Calculated properties

Formula; Symmetry; Method; Remark; ΔEf [eV/atom]
monoclinic Ge10SnSi3C2; Cm; DFT (PBEsol); -; 0.30
monoclinic ZrSnPtSe3Te3; Cm; PET-OMAD-S (machine-learned potential); doubtful: it includes the strain energy of another functional's geometry; -0.48
RbKH2I4; I422; r2SCAN meta-GGA; -; -0.98
tetragonal RuIrCu; P4/nmm; HSE06 hybrid DFT; doubtful: it includes the strain energy of another functional's geometry; 0.06
Y2Ir6AlB3; P-6m2; PET-OMat-S (machine-learned potential); -; -0.67
TaMoRu2Ni2Si6; Cm; DFT (PBEsol); -; -0.33
monoclinic Zn2GeSi2O8; C2/m; HSE06 hybrid DFT; doubtful: it includes the strain energy of another functional's geometry; -2.07
rhombohedral Y2Pt6P; R-3m; N12; doubtful: it includes the strain energy of another functional's geometry; -1.00
monoclinic Nb2Mo3Se10; Cm; MACE-MPA-0 (machine-learned potential); doubtful: it includes the strain energy of another functional's geometry; -0.74
Sn5Si3Ge2; Cm; DFT (PBEsol); -; 0.11
rhombohedral Pb2Si4CGe5; R3; DFT (PBEsol); -; 0.29
monoclinic Ag2Sn2SiGe3Te8; C2/m; SevenNet-l3i5 (machine-learned potential); -; -0.07
tetragonal SrTaIr; P4/nmm; PET-MAD-S 1.6 (machine-learned potential); -; -0.44
cubic Ca6Sn2NF; Fm-3m; DFT-LDA; -; -1.48
rhombohedral YTiO3; R3c; DFT-LDA; doubtful: it includes the strain energy of another functional's geometry; -3.56
tetragonal Sc2TiMnSi2; P-4m2; MS0; doubtful: it includes the strain energy of another functional's geometry; -0.59
tetragonal BeAg2SiTe4; I-4; LAK; -; -0.19
tetragonal BaPt4Si4; I4/m; optB88-vdW; doubtful: it includes the strain energy of another functional's geometry; -0.72
monoclinic Ba3Sr3Ta2N6; Pm; PET-MAD-S 1.6+D3(BJ) (machine-learned potential); -; -1.09
monoclinic Ti2CuAl; P21/m; r2SCAN meta-GGA; -; -0.22
V2RuSi2; P4/mbm; PET-OMat-S (machine-learned potential); -; -0.45
orthorhombic Zr2TaTiO8; C222; r2SCAN meta-GGA; -; -3.44
tetragonal CaSnSeS; I-4m2; PET-MAD-S 1.6+D3(BJ) (machine-learned potential); -; -1.45
hexagonal Zr6MnSnPb; P-6; PET-OMat-S (machine-learned potential); -; -0.31
Ti3V2N4; C2/m; vdW-DF3-opt1; doubtful: it includes the strain energy of another functional's geometry; -1.71
tetragonal Y5Bi4S; I4/m; r2SCAN meta-GGA; -; -1.32
hexagonal Li2IrSi3; P63/mmc; vdW-DF2; doubtful: it includes the strain energy of another functional's geometry; -0.29
triclinic W4O6I5Br3; P1; r²SCAN+rVV10; -; -1.40
tetragonal CaMg2Cu4; I4/mcm; SevenNet-0 (machine-learned potential); -; -0.11
orthorhombic TaTi5WCo5; Imm2; DFT (PBEsol); -; -0.31
orthorhombic SbAsTe3; Pnma; r²SCAN+D3(BJ); -; -0.05
trigonal Ru2BiO6; P-31m; MACE-MPA-0 (machine-learned potential); -; -1.16